Calculated properties

vdW-DF-cx run on AsB3PSb (space group P3m1, no. 156), under an applied pressure of 2 GPa finished: computed minimum vertical band gap = 1.554 eV
DFT (r2SCAN) run on SnHg3ZnTe5 (space group R3m) finished: computed minimum vertical band gap = 0.363 eV
DD-r²SCANH run on Ag2AlGaSe4 (space group I-4, no. 82) finished: computed minimum vertical band gap = 2.176 eV
r²SCANh run on B3N2P (space group Imm2, no. 44), +2.4% biaxial strain parallel to (100) finished: computed minimum vertical band gap = 1.200 eV